Relaxed structures from a DFT study of an adlayer of CH3 on Al-terminated D023-ZrAl3(110)

They can include metastable forms and reference structures, such as a clean host or a free molecule. Learned potentials proposed many of the starting structures, and made any amorphous part.

A slab (Al66C16H48Zr18), relaxed in rev-vdW-DF2 with the first 48 atoms held:
148
Lattice="12.1265 0 0 -0.2084 12.1247 0 0 0 25" pbc="T T F"
Al 6.063 0 6
Al 0.993 1.01 6
Al 8.05 2.021 6
Al 2.979 3.031 6
Al 10.036 4.042 6
Al 4.966 5.052 6
Al -0.104 6.062 6
Al 6.952 7.073 6
Al 1.882 8.083 6
Al 8.938 9.094 6
Al 3.869 10.104 6
Al 10.925 11.114 6
Al 3.529 0.505 7.417
Zr 10.662 1.439 7.417
Zr 5.437 2.602 7.417
Al 0.444 3.537 7.417
Al 7.502 4.546 7.417
Zr 2.508 5.481 7.417
Zr 9.41 6.644 7.417
Al 4.416 7.579 7.417
Al 11.474 8.588 7.417
Zr 6.481 9.523 7.417
Zr 1.256 10.685 7.417
Al 8.389 11.62 7.417
Al 6.063 0 8.834
Al 0.993 1.01 8.834
Al 8.05 2.021 8.834
Al 2.979 3.031 8.834
Al 10.036 4.042 8.834
Al 4.966 5.052 8.834
Al -0.104 6.062 8.834
Al 6.952 7.073 8.834
Al 1.882 8.083 8.834
Al 8.938 9.094 8.834
Al 3.869 10.104 8.834
Al 10.925 11.114 8.834
Zr 3.451 0.581 10.25
Al 10.584 1.516 10.25
Al 5.515 2.525 10.25
Zr 0.522 3.46 10.25
Zr 7.423 4.623 10.25
Al 2.43 5.558 10.25
Al 9.488 6.567 10.25
Zr 4.495 7.502 10.25
Zr 11.396 8.665 10.25
Al 6.403 9.599 10.25
Al 1.334 10.608 10.25
Zr 8.467 11.543 10.25
Al 4.84 4.924 11.508
Al 6.112 0.009 11.63
Al 0.932 0.948 11.565
Al 8.07 2.033 11.621
Al 10.082 4.068 11.611
Al -0.096 6.112 11.63
Al 1.894 8.104 11.621
Al 8.923 9.078 11.647
Al 3.894 10.151 11.611
Al 6.889 7.008 11.772
Al 10.883 11.072 11.81
Al 2.892 2.942 11.87
Zr 9.373 6.689 13.038
Zr 6.527 9.486 13.038
Zr 10.708 1.441 13.126
Zr 5.44 2.633 13.119
Zr 2.539 5.484 13.118
Zr 1.256 10.731 13.126
Al 3.696 0.362 13.199
Al 0.298 3.701 13.199
Al 7.701 4.389 13.198
Al 4.256 7.775 13.198
Al 11.503 8.55 13.157
Al 8.351 11.648 13.157
Al 5.476 5.571 13.977
Al 1.293 1.316 14.218
Al 9.113 9.27 14.403
Al 8.075 2.037 14.469
Al 10.065 4.129 14.525
Al 11.913 6.213 14.453
Al 1.898 8.108 14.469
Al 3.955 10.135 14.525
Al 6.007 12.018 14.453
Al 3.082 3.135 14.815
Al 10.965 11.156 14.778
H 7.963 6.851 15.106
H 6.717 8.078 15.109
H 5.838 2.543 15.316
H 2.439 5.879 15.317
C 7.818 7.95 15.252
H 10.605 1.82 15.373
H 1.636 10.633 15.373
C 10.698 0.763 15.707
C 4.806 2.66 15.714
C 2.576 4.85 15.715
C 0.578 10.706 15.706
H 9.745 0.547 16.204
C 1.842 1.876 16.194
H 0.379 9.749 16.202
H 4.632 1.723 16.264
H 1.642 4.658 16.265
H 8.011 8.144 16.324
C 9.829 9.999 16.309
C 7.897 2.494 16.449
H 4.932 3.472 16.449
H 3.386 4.991 16.449
C 11.613 6.818 16.365
C 2.362 7.939 16.448
C 6.618 11.726 16.365
H 11.463 0.812 16.497
H 2.105 0.855 16.514
H 0.82 2.135 16.514
C 10.572 3.999 16.487
H 10.529 6.743 16.542
H 11.903 7.871 16.475
C 3.816 10.642 16.487
H 6.562 10.64 16.541
H 0.613 11.47 16.498
H 7.666 12.034 16.474
H 7.894 3.59 16.558
H 11.642 4.226 16.597
H 3.458 7.953 16.556
H 10.097 8.983 16.632
H 8.807 10.247 16.632
H 4.023 11.716 16.595
H 2.477 2.512 16.833
H 6.478 5.295 16.837
H 5.191 6.55 16.837
H 6.964 2.115 16.875
H 10.398 3.011 16.923
H 1.998 6.999 16.875
H 2.831 10.451 16.923
H 10.474 10.657 16.909
H 8.709 2.103 17.072
H 10.017 4.727 17.094
H 1.958 8.744 17.072
H 4.553 10.101 17.096
H 6.249 0.097 17.157
H -0.007 6.249 17.157
C 5.866 5.955 17.474
H 5.23 5.303 18.101
Al 7.001 7.12 18.592
H 9.583 7.08 18.759
H 6.885 9.699 18.759
H 8.952 5.439 18.991
H 5.264 9.02 18.997
C 8.759 6.5 19.209
C 6.332 8.858 19.211
H 8.851 6.64 20.299
H 6.473 8.955 20.301

A slab (Al66C16H48Zr18), relaxed in rev-vdW-DF2 with the first 48 atoms held:
148
Lattice="12.1265 0 0 -0.2084 12.1247 0 0 0 25" pbc="T T F"
Al 6.063 0 6
Al 0.993 1.01 6
Al 8.05 2.021 6
Al 2.979 3.031 6
Al 10.036 4.042 6
Al 4.966 5.052 6
Al -0.104 6.062 6
Al 6.952 7.073 6
Al 1.882 8.083 6
Al 8.938 9.094 6
Al 3.869 10.104 6
Al 10.925 11.114 6
Al 3.529 0.505 7.417
Zr 10.662 1.439 7.417
Zr 5.437 2.602 7.417
Al 0.444 3.537 7.417
Al 7.502 4.546 7.417
Zr 2.508 5.481 7.417
Zr 9.41 6.644 7.417
Al 4.416 7.579 7.417
Al 11.474 8.588 7.417
Zr 6.481 9.523 7.417
Zr 1.256 10.685 7.417
Al 8.389 11.62 7.417
Al 6.063 0 8.834
Al 0.993 1.01 8.834
Al 8.05 2.021 8.834
Al 2.979 3.031 8.834
Al 10.036 4.042 8.834
Al 4.966 5.052 8.834
Al -0.104 6.062 8.834
Al 6.952 7.073 8.834
Al 1.882 8.083 8.834
Al 8.938 9.094 8.834
Al 3.869 10.104 8.834
Al 10.925 11.114 8.834
Zr 3.451 0.581 10.25
Al 10.584 1.516 10.25
Al 5.515 2.525 10.25
Zr 0.522 3.46 10.25
Zr 7.423 4.623 10.25
Al 2.43 5.558 10.25
Al 9.488 6.567 10.25
Zr 4.495 7.502 10.25
Zr 11.396 8.665 10.25
Al 6.403 9.599 10.25
Al 1.334 10.608 10.25
Zr 8.467 11.543 10.25
Al 4.84 4.924 11.509
Al 6.113 0.008 11.63
Al 0.932 0.948 11.565
Al 8.07 2.033 11.621
Al 10.082 4.068 11.611
Al -0.096 6.112 11.63
Al 1.894 8.104 11.621
Al 8.923 9.078 11.647
Al 3.894 10.15 11.612
Al 6.888 7.008 11.772
Al 10.883 11.072 11.81
Al 2.892 2.942 11.871
Zr 9.372 6.689 13.038
Zr 6.527 9.486 13.038
Zr 10.708 1.441 13.126
Zr 5.44 2.632 13.118
Zr 2.538 5.484 13.119
Zr 1.257 10.731 13.126
Al 3.697 0.361 13.2
Al 0.297 3.702 13.2
Al 7.701 4.389 13.198
Al 4.257 7.775 13.198
Al 11.503 8.55 13.156
Al 8.351 11.648 13.157
Al 5.477 5.571 13.978
Al 1.295 1.317 14.218
Al 9.113 9.27 14.402
Al 8.075 2.036 14.469
Al 10.065 4.129 14.526
Al 11.912 6.213 14.454
Al 1.898 8.108 14.469
Al 3.956 10.134 14.526
Al 6.008 12.017 14.454
Al 3.083 3.136 14.816
Al 10.966 11.156 14.778
H 7.96 6.853 15.106
H 6.715 8.08 15.107
C 7.816 7.952 15.25
H 5.839 2.54 15.316
H 2.437 5.88 15.316
H 10.605 1.82 15.373
H 1.637 10.633 15.373
C 10.698 0.763 15.707
C 4.808 2.663 15.715
C 2.579 4.852 15.716
C 0.578 10.707 15.706
H 9.745 0.546 16.204
C 1.844 1.877 16.194
H 0.379 9.75 16.202
H 4.632 1.727 16.268
H 1.647 4.658 16.269
H 8.007 8.145 16.323
C 9.829 9.999 16.308
C 7.896 2.492 16.448
H 4.938 3.476 16.447
H 3.39 4.996 16.448
C 11.611 6.818 16.367
C 2.359 7.938 16.448
C 6.618 11.724 16.366
H 11.463 0.812 16.497
H 2.109 0.856 16.513
H 0.821 2.134 16.514
C 10.569 3.999 16.489
H 10.527 6.742 16.545
H 11.901 7.87 16.477
C 3.817 10.638 16.488
H 6.562 10.638 16.541
H 0.614 11.472 16.498
H 7.666 12.033 16.476
H 7.891 3.588 16.558
H 11.639 4.227 16.601
H 3.455 7.951 16.556
H 10.096 8.982 16.631
H 8.808 10.248 16.631
H 4.025 11.712 16.598
H 2.478 2.513 16.835
H 5.205 6.564 16.847
H 6.963 2.111 16.874
H 10.396 3.011 16.925
H 6.494 5.312 16.86
H 1.995 6.999 16.874
H 2.832 10.449 16.924
H 10.475 10.656 16.909
H 8.709 2.102 17.072
H 10.012 4.726 17.096
H 1.956 8.744 17.072
H 4.553 10.095 17.097
H 6.249 0.095 17.158
H -0.007 6.249 17.158
C 5.875 5.97 17.492
H 5.234 5.318 18.112
Al 6.993 7.141 18.62
H 9.576 7.14 18.781
H 6.83 9.716 18.784
H 8.972 5.487 18.997
H 5.226 9.007 19.041
C 8.762 6.543 19.227
C 6.298 8.867 19.246
H 8.856 6.672 20.319
H 6.449 8.97 20.334

A slab (Al66C18H54Zr18), relaxed in rev-vdW-DF2 with the first 48 atoms held:
156
Lattice="12.1265 0 0 -0.2084 12.1247 0 0 0 25" pbc="T T F"
Al 6.063 0 6
Al 0.993 1.01 6
Al 8.05 2.021 6
Al 2.979 3.031 6
Al 10.036 4.042 6
Al 4.966 5.052 6
Al -0.104 6.062 6
Al 6.952 7.073 6
Al 1.882 8.083 6
Al 8.938 9.094 6
Al 3.869 10.104 6
Al 10.925 11.114 6
Al 3.529 0.505 7.417
Zr 10.662 1.439 7.417
Zr 5.437 2.602 7.417
Al 0.444 3.537 7.417
Al 7.502 4.546 7.417
Zr 2.508 5.481 7.417
Zr 9.41 6.644 7.417
Al 4.416 7.579 7.417
Al 11.474 8.588 7.417
Zr 6.481 9.523 7.417
Zr 1.256 10.685 7.417
Al 8.389 11.62 7.417
Al 6.063 0 8.834
Al 0.993 1.01 8.834
Al 8.05 2.021 8.834
Al 2.979 3.031 8.834
Al 10.036 4.042 8.834
Al 4.966 5.052 8.834
Al -0.104 6.062 8.834
Al 6.952 7.073 8.834
Al 1.882 8.083 8.834
Al 8.938 9.094 8.834
Al 3.869 10.104 8.834
Al 10.925 11.114 8.834
Zr 3.451 0.581 10.25
Al 10.584 1.516 10.25
Al 5.515 2.525 10.25
Zr 0.522 3.46 10.25
Zr 7.423 4.623 10.25
Al 2.43 5.558 10.25
Al 9.488 6.567 10.25
Zr 4.495 7.502 10.25
Zr 11.396 8.665 10.25
Al 6.403 9.599 10.25
Al 1.334 10.608 10.25
Zr 8.467 11.543 10.25
Al 8.044 2.019 11.602
Al 3.015 3.091 11.594
Al 10.029 4.026 11.633
Al -0.094 6.059 11.604
Al 1.887 8.064 11.638
Al 5.839 12.123 11.608
Al 3.858 10.092 11.658
Al 1.005 1.009 11.817
Al 5.003 5.103 11.777
Al 6.966 7.08 11.769
Al 8.941 9.105 11.752
Al 10.915 11.073 11.83
Zr 5.455 2.611 12.945
Zr 2.509 5.452 13.019
Zr 9.459 6.604 12.987
Zr 10.599 1.391 13.144
Al 4.368 7.599 13.092
Al 11.569 8.462 13.146
Zr 6.48 9.549 13.087
Al 3.641 0.527 13.173
Al 0.342 3.635 13.17
Al 7.556 4.547 13.166
Al 8.209 11.744 13.154
Zr 1.25 10.661 13.28
Al 2.878 2.941 14.208
Al 6.064 0.098 14.46
Al 7.903 2.224 14.458
Al 10.062 4.08 14.521
Al 12.002 6.112 14.466
Al 2.061 7.902 14.506
Al 8.94 8.828 14.625
Al 4.009 9.919 14.639
Al 0.766 1.566 14.75
H 5.588 5.707 14.789
Al 10.793 10.934 14.826
H 6.149 8.479 14.997
C 2.795 11.743 15.055
H 3.355 5.518 15.153
H 1.692 11.827 15.181
H 3.357 0.636 15.304
H 10.15 1.51 15.403
C 7.055 8.995 15.414
C 3.223 4.452 15.472
Al 8.099 6.284 15.616
H 1.303 9.964 15.58
C 10.225 0.446 15.724
C 6.17 5.81 15.716
H 6.782 9.995 15.776
C 0.297 10.302 15.886
H 9.205 0.166 16.02
H 4.174 4.261 15.987
H 3.077 11.188 15.97
H 2.419 4.452 16.223
H 6.116 4.851 16.256
H 7.192 8.415 16.342
H -0.113 9.388 16.33
C 5.727 0.415 16.43
C 7.746 2.694 16.419
H 5.659 6.549 16.358
C 11.651 6.597 16.379
C 2.337 7.409 16.448
C 9.562 9.79 16.424
H 5.401 1.458 16.54
C 10.62 3.803 16.452
H 11.709 3.928 16.507
H 10.567 6.563 16.498
H 10.834 0.504 16.641
H 8.242 3.645 16.639
H 3.403 7.219 16.603
H 11.981 7.623 16.578
C 4.378 9.512 16.602
H 6.685 2.826 16.664
H 1.813 6.479 16.671
H 4.715 8.48 16.741
H 0.448 11.046 16.689
C 1.099 1.662 16.753
H 10.372 2.803 16.823
H 9.63 8.767 16.841
H 8.622 10.247 16.754
H 1.337 2.722 16.94
H 4.744 11.919 16.884
H 6.638 0.298 17.037
H 1.956 1.038 17.043
H 5.172 10.152 16.996
H 10.355 10.323 16.96
H 8.16 1.943 17.108
H 10.177 4.527 17.146
H -0.03 5.951 17.145
H 2.005 8.167 17.17
H 3.494 9.649 17.247
H 0.22 1.391 17.354
C 8.425 6.451 17.598
H 8.253 5.452 18.037
H 9.369 6.827 18.012
H 7.609 7.084 17.992
H 3.939 3.174 18.282
H 4.227 1.489 18.785
H 1.092 4.7 18.959
C 3.721 2.427 19.064
H 11.77 3.719 19.285
Al 1.785 2.227 19.386
H 1.332 11.762 19.472
C 0.7 3.863 19.561
H 12.101 0.407 19.831
C 1.063 0.49 19.985
H 4.217 2.793 19.98
H 0.708 4.207 20.61
H 1.238 0.339 21.064

A slab (Al66C18H54Zr18), relaxed in rev-vdW-DF2 with the first 48 atoms held:
156
Lattice="12.1265 0 0 -0.2084 12.1247 0 0 0 25" pbc="T T F"
Al 6.063 0 6
Al 0.993 1.01 6
Al 8.05 2.021 6
Al 2.979 3.031 6
Al 10.036 4.042 6
Al 4.966 5.052 6
Al -0.104 6.062 6
Al 6.952 7.073 6
Al 1.882 8.083 6
Al 8.938 9.094 6
Al 3.869 10.104 6
Al 10.925 11.114 6
Al 3.529 0.505 7.417
Zr 10.662 1.439 7.417
Zr 5.437 2.602 7.417
Al 0.444 3.537 7.417
Al 7.502 4.546 7.417
Zr 2.508 5.481 7.417
Zr 9.41 6.644 7.417
Al 4.416 7.579 7.417
Al 11.474 8.588 7.417
Zr 6.481 9.523 7.417
Zr 1.256 10.685 7.417
Al 8.389 11.62 7.417
Al 6.063 0 8.834
Al 0.993 1.01 8.834
Al 8.05 2.021 8.834
Al 2.979 3.031 8.834
Al 10.036 4.042 8.834
Al 4.966 5.052 8.834
Al -0.104 6.062 8.834
Al 6.952 7.073 8.834
Al 1.882 8.083 8.834
Al 8.938 9.094 8.834
Al 3.869 10.104 8.834
Al 10.925 11.114 8.834
Zr 3.451 0.581 10.25
Al 10.584 1.516 10.25
Al 5.515 2.525 10.25
Zr 0.522 3.46 10.25
Zr 7.423 4.623 10.25
Al 2.43 5.558 10.25
Al 9.488 6.567 10.25
Zr 4.495 7.502 10.25
Zr 11.396 8.665 10.25
Al 6.403 9.599 10.25
Al 1.334 10.608 10.25
Zr 8.467 11.543 10.25
Al 6.075 0.024 11.583
Al 8.044 2.053 11.618
Al 3.004 3.045 11.641
Al -0.092 5.994 11.581
Al 1.929 8.064 11.614
Al 3.867 10.109 11.617
Al 10.015 4.055 11.653
Al 10.968 11.163 11.674
Al 1.03 1.023 11.772
Al 5.015 5.103 11.774
Al 6.961 7.115 11.79
Al 8.992 9.145 11.847
Zr 2.516 5.469 12.987
Al 3.742 0.483 13.063
Zr 5.414 2.682 13.071
Al 0.359 3.617 13.097
Zr 9.441 6.646 13.076
Al 4.365 7.658 13.106
Al 11.774 8.298 13.097
Zr 6.458 9.624 13.092
Zr 1.27 10.629 13.135
Al 8.211 11.823 13.125
Zr 10.713 1.454 13.161
Al 7.59 4.55 13.179
Al 10.844 10.922 14.31
Al 2.776 3.125 14.4
Al 6.047 0.128 14.492
Al 7.994 2.131 14.489
Al 10.018 4.055 14.455
H 5.612 5.824 14.644
Al 2.101 7.832 14.593
Al 3.867 9.987 14.553
H 1.752 0.1 14.745
Al 0.382 5.693 14.743
Al 8.824 9.13 14.813
C 11.135 7.344 14.894
C 2.586 11.848 14.864
H 9.985 7.249 15.001
H 3.363 0.642 15.071
H 5.943 9.483 15.171
H 10.09 1.3 15.332
H 5.487 2.624 15.256
H 11.314 8.368 15.256
H 1.17 9.974 15.442
C 10.194 0.193 15.45
C 5.783 6.458 15.53
Al 7.801 6.595 15.485
H 5.319 7.442 15.479
Al 0.337 2.275 15.578
C 6.985 9.45 15.567
C 0.225 10.511 15.602
Al 3.999 5.145 15.723
H 8.972 11.977 15.692
C 5.324 3.578 15.833
H 11.35 6.818 15.848
H 2.625 11.335 15.836
H 6.323 4.029 15.918
H 7.111 10.383 16.132
H 11.794 9.822 16.248
H 0.432 11.403 16.207
H 3.526 2.246 16.288
H 6.89 8.662 16.328
H 10.787 0.091 16.366
C 2.432 2.358 16.363
C 9.789 4.412 16.417
C 5.572 0.235 16.475
C 8.074 1.923 16.522
H 5.743 6.017 16.529
C 4.09 9.568 16.547
H 8.719 4.298 16.627
C 1.607 7.921 16.577
C 0.502 5.085 16.658
H 10.069 5.432 16.695
H 4.338 12.058 16.708
H 7.851 0.901 16.842
H 5.701 1.26 16.83
H 2.148 1.376 16.769
H 5.115 3.146 16.827
H 0.566 7.687 16.819
H 4.065 8.489 16.752
C 9.553 9.361 16.755
H 9.078 2.154 16.885
H 0.189 4.061 16.903
H 1.552 5.177 16.946
H 5.032 9.948 16.945
H 7.376 2.59 17.044
H 1.798 8.904 17.011
H 9.881 10.376 17.003
H 2.266 3.116 17.139
H 10.309 3.738 17.106
H 2.224 7.201 17.122
H 10.346 8.663 17.059
H 6.016 11.738 17.105
H 3.296 10.018 17.163
H -0.08 5.696 17.367
H 8.688 9.151 17.398
C 11.943 1.769 17.466
C 8.013 6.654 17.495
H 0.175 0.748 17.689
H 10.872 1.792 17.699
C 3.807 5.434 17.721
H 7.662 5.684 17.89
H 9.007 6.834 17.925
H 7.328 7.416 17.909
H 3.798 6.492 18.026
H 4.739 5.004 18.137
H 0.333 2.434 18.175
H 2.981 4.94 18.253

A slab (Al66C18H54Zr18), relaxed in rev-vdW-DF2 with the first 48 atoms held:
156
Lattice="12.1265 0 0 -0.2084 12.1247 0 0 0 25" pbc="T T F"
Al 6.063 0 6
Al 0.993 1.01 6
Al 8.05 2.021 6
Al 2.979 3.031 6
Al 10.036 4.042 6
Al 4.966 5.052 6
Al -0.104 6.062 6
Al 6.952 7.073 6
Al 1.882 8.083 6
Al 8.938 9.094 6
Al 3.869 10.104 6
Al 10.925 11.114 6
Al 3.529 0.505 7.417
Zr 10.662 1.439 7.417
Zr 5.437 2.602 7.417
Al 0.444 3.537 7.417
Al 7.502 4.546 7.417
Zr 2.508 5.481 7.417
Zr 9.41 6.644 7.417
Al 4.416 7.579 7.417
Al 11.474 8.588 7.417
Zr 6.481 9.523 7.417
Zr 1.256 10.685 7.417
Al 8.389 11.62 7.417
Al 6.063 0 8.834
Al 0.993 1.01 8.834
Al 8.05 2.021 8.834
Al 2.979 3.031 8.834
Al 10.036 4.042 8.834
Al 4.966 5.052 8.834
Al -0.104 6.062 8.834
Al 6.952 7.073 8.834
Al 1.882 8.083 8.834
Al 8.938 9.094 8.834
Al 3.869 10.104 8.834
Al 10.925 11.114 8.834
Zr 3.451 0.581 10.25
Al 10.584 1.516 10.25
Al 5.515 2.525 10.25
Zr 0.522 3.46 10.25
Zr 7.423 4.623 10.25
Al 2.43 5.558 10.25
Al 9.488 6.567 10.25
Zr 4.495 7.502 10.25
Zr 11.396 8.665 10.25
Al 6.403 9.599 10.25
Al 1.334 10.608 10.25
Zr 8.467 11.543 10.25
Al 6.05 0.001 11.607
Al 8.048 2.02 11.6
Al 3.013 3.089 11.597
Al 10.032 4.026 11.633
Al -0.093 6.058 11.602
Al 1.89 8.061 11.627
Al 3.858 10.088 11.654
Al 1.008 1.012 11.829
Al 5.004 5.102 11.773
Al 6.966 7.081 11.773
Al 8.94 9.107 11.754
Al 10.915 11.074 11.829
Zr 5.456 2.615 12.946
Zr 2.512 5.452 13.018
Zr 9.461 6.603 12.989
Zr 10.607 1.388 13.148
Al 4.388 7.585 13.1
Al 11.566 8.46 13.143
Zr 6.478 9.556 13.088
Al 3.657 0.516 13.159
Al 0.352 3.628 13.168
Al 7.568 4.545 13.162
Al 8.205 11.752 13.161
Zr 1.249 10.65 13.266
Al 2.87 2.941 14.215
Al 7.914 2.222 14.448
Al 6.057 0.113 14.476
Al 10.08 4.074 14.53
Al 12.007 6.111 14.455
Al 2.071 7.892 14.494
Al 8.934 8.828 14.629
Al 3.994 9.932 14.608
Al 0.737 1.616 14.84
H 5.671 5.346 14.817
Al 10.794 10.928 14.826
H 6.133 8.535 15.014
C 2.766 11.761 15.017
H 3.374 5.523 15.144
H 1.659 11.844 15.123
H 3.312 0.658 15.272
H 10.14 1.507 15.401
C 7.056 9.018 15.432
C 3.206 4.464 15.47
Al 8.09 6.274 15.607
H 1.311 9.963 15.557
C 10.225 0.443 15.722
C 6.166 5.767 15.705
H 6.81 10.018 15.813
C 0.305 10.291 15.872
H 3.039 11.212 15.936
H 9.207 0.158 16.022
H 4.136 4.255 16.017
H 5.57 6.646 16.011
H 2.377 4.475 16.192
H 7.184 8.413 16.346
H -0.098 9.376 16.319
C 5.683 0.458 16.439
C 7.737 2.719 16.401
C 11.658 6.598 16.37
C 9.579 9.788 16.422
H 5.375 1.51 16.529
C 10.637 3.797 16.463
H 11.73 3.898 16.521
H 6.082 5.035 16.526
H 10.574 6.557 16.492
C 2.353 7.414 16.463
H 10.84 0.507 16.634
H 6.674 2.887 16.614
H 8.256 3.657 16.624
H 3.424 7.231 16.591
H 11.978 7.625 16.577
C 4.352 9.551 16.573
H 1.798 6.495 16.658
H 4.702 8.527 16.736
H 0.459 11.037 16.673
C 1.093 1.616 16.824
H 10.37 2.802 16.837
H 9.648 8.76 16.828
H 8.643 10.242 16.765
H 4.677 11.983 16.881
H 5.142 10.202 16.959
H 10.376 10.311 16.961
H 6.577 0.329 17.068
H 1.901 0.928 17.117
H 8.113 1.962 17.104
H 1.42 2.629 17.109
H -0.022 5.949 17.134
H 2.006 8.23 17.111
H 10.206 4.53 17.155
H 3.471 9.696 17.22
H 0.215 1.393 17.447
C 8.423 6.473 17.584
H 8.374 5.465 18.032
H 7.546 7.011 17.99
H 9.326 6.955 17.981
H 2.716 4.315 18.572
H 5.078 6.607 18.632
H 0.988 4.752 18.686
C 1.99 4.958 19.096
Al 2.531 6.861 19.101
H 0.219 8.057 19.174
H 4.753 8.254 19.229
C 4.463 7.197 19.333
H 1.524 9.259 19.353
C 1.21 8.237 19.624
H 1.968 4.604 20.143
H 4.765 6.878 20.347
H 1.064 8.236 20.718

A slab (Al66C18H54Zr18), relaxed in rev-vdW-DF2 with the first 48 atoms held:
156
Lattice="12.1265 0 0 -0.2084 12.1247 0 0 0 25" pbc="T T F"
Al 6.063 0 6
Al 0.993 1.01 6
Al 8.05 2.021 6
Al 2.979 3.031 6
Al 10.036 4.042 6
Al 4.966 5.052 6
Al -0.104 6.062 6
Al 6.952 7.073 6
Al 1.882 8.083 6
Al 8.938 9.094 6
Al 3.869 10.104 6
Al 10.925 11.114 6
Al 3.529 0.505 7.417
Zr 10.662 1.439 7.417
Zr 5.437 2.602 7.417
Al 0.444 3.537 7.417
Al 7.502 4.546 7.417
Zr 2.508 5.481 7.417
Zr 9.41 6.644 7.417
Al 4.416 7.579 7.417
Al 11.474 8.588 7.417
Zr 6.481 9.523 7.417
Zr 1.256 10.685 7.417
Al 8.389 11.62 7.417
Al 6.063 0 8.834
Al 0.993 1.01 8.834
Al 8.05 2.021 8.834
Al 2.979 3.031 8.834
Al 10.036 4.042 8.834
Al 4.966 5.052 8.834
Al -0.104 6.062 8.834
Al 6.952 7.073 8.834
Al 1.882 8.083 8.834
Al 8.938 9.094 8.834
Al 3.869 10.104 8.834
Al 10.925 11.114 8.834
Zr 3.451 0.581 10.25
Al 10.584 1.516 10.25
Al 5.515 2.525 10.25
Zr 0.522 3.46 10.25
Zr 7.423 4.623 10.25
Al 2.43 5.558 10.25
Al 9.488 6.567 10.25
Zr 4.495 7.502 10.25
Zr 11.396 8.665 10.25
Al 6.403 9.599 10.25
Al 1.334 10.608 10.25
Zr 8.467 11.543 10.25
Al 6.048 0.006 11.659
Al 8.004 2.002 11.747
Al 2.975 3.01 11.703
Al 10.021 4.048 11.659
Al 11.977 6.043 11.747
Al 6.948 7.052 11.703
Al 1.867 8.089 11.66
Al 3.823 10.085 11.747
Al 10.921 11.093 11.703
Al 1.016 1.019 11.753
Al 4.989 5.061 11.752
Al 8.961 9.102 11.752
Zr 10.675 1.43 12.967
Zr 2.522 5.471 12.967
Zr 6.495 9.513 12.967
Al 3.448 0.545 13.072
Al 7.421 4.587 13.072
Al 11.393 8.628 13.072
Zr 5.382 2.563 13.174
Al 0.401 3.57 13.189
Zr 9.355 6.605 13.174
Al 4.374 7.611 13.189
Zr 1.201 10.646 13.174
Al 8.346 11.654 13.189
H 9.862 3.189 14.139
H 1.71 7.231 14.139
H 5.684 11.273 14.141
Al 2.696 3.26 14.639
Al 6.669 7.301 14.639
Al 10.64 11.343 14.638
H 9.257 1.603 14.807
H 1.103 5.645 14.807
H 5.076 9.686 14.806
C 9.354 2.712 15.023
H 5.042 3.878 14.974
C 1.202 6.753 15.023
H 9.016 7.92 14.975
C 5.174 10.795 15.024
H 0.86 11.959 14.975
Al -0.021 1.744 15.307
Al 7.286 2.252 15.344
Al 3.951 5.785 15.308
Al 11.26 6.293 15.342
Al 7.924 9.828 15.308
Al 3.106 10.335 15.341
Al 4.935 0.742 15.361
Al 8.907 4.784 15.361
Al 0.753 8.825 15.361
H 2.4 0.741 15.728
C 5.937 3.78 15.653
H 6.372 4.784 15.73
C 9.91 7.82 15.654
H 10.346 8.823 15.732
C 1.756 11.862 15.652
H 9.985 2.761 15.929
H 1.831 6.802 15.93
H 5.803 10.842 15.931
C 2.589 3.068 16.64
H 5.524 3.494 16.633
C 6.562 7.109 16.64
H 9.497 7.533 16.634
C 10.535 11.151 16.639
H 1.345 11.576 16.633
H 1.892 3.843 16.983
H 5.864 7.885 16.984
H 9.839 11.927 16.983
H 2.287 2.128 17.105
H 3.574 3.314 17.058
H 6.259 6.17 17.105
H 7.547 7.356 17.059
H 10.231 10.211 17.105
H 11.52 11.396 17.057
C 7.672 1.494 17.167
C 11.645 5.534 17.165
C 3.491 9.575 17.164
C 4.635 0.733 17.339
H 8.758 1.406 17.323
C 11.914 1.931 17.285
C 8.608 4.775 17.34
H 0.605 5.443 17.32
C 3.761 5.973 17.286
C 0.454 8.816 17.34
H 4.577 9.482 17.319
C 7.734 10.015 17.286
H 7.231 0.525 17.412
H 11.203 4.566 17.41
H 3.046 8.608 17.409
H 3.591 0.54 17.619
H 10.879 1.734 17.601
H 7.565 4.581 17.62
H 2.726 5.774 17.602
H 11.537 8.624 17.62
H 6.699 9.816 17.602
H 0.075 2.919 17.66
H 4.046 6.961 17.661
H 8.021 11.002 17.661
H 0.419 1.192 17.8
H 4.934 1.671 17.826
H 9.215 3.972 17.786
H 4.394 5.235 17.801
H 8.908 5.712 17.827
H 1.06 8.013 17.787
H 8.367 9.276 17.801
H 0.754 9.754 17.827
H 5.033 12.056 17.787
H 7.3 2.207 17.921
H 11.275 6.248 17.919
H 3.122 10.29 17.918
